Computed values

The (1 1 0) surface of tetragonal Pt5Rh (#123) (5.8 Å slab) was studied in PBEsol, where its surface energy equals 2.34 J/m². Within r²SCAN+D3(BJ), the (0 0 1) surface of tetragonal GeVY (#129) (7.6 Å slab) is found to have a surface energy of 1.17 J/m². The (100) surface of Pt2Cu5Ge (Pbam) (7.9 Å film) was studied in r2SCAN, where its surface energy equals 1.69 J/m². Within HSE06, the (1 0 0) surface of tetragonal LaRhSn3 (#107) (9.5 Å slab) (remark: doubtful: it includes the strain energy of another functional's geometry) is found to have a surface energy of 0.83 J/m². The (0 1 0) surface of orthorhombic CdHg2Se4Sn (#31) (15.0 Å slab) was studied in MACE-MPA-0 (machine-learned potential), where its surface energy equals 0.11 J/m². The (111) surface of L12 ZrPt3 (Pm-3m) (9.2 Å film) was studied in vdW-DF-cx (remark: doubtful: it includes the strain energy of another functional's geometry), where its surface energy equals 2.34 J/m². Within vdW-DF2, the (1 0 0) surface of orthorhombic CSi2Sn (#42) (9.2 Å slab) (remark: doubtful: it includes the strain energy of another functional's geometry) is found to have a surface energy of 0.79 J/m². The (1 0 0) surface of orthorhombic ordered Cd0.5Zn0.5Se (#31) (8.2 Å slab) was studied in optPBE-vdW, where its surface energy equals 0.35 J/m².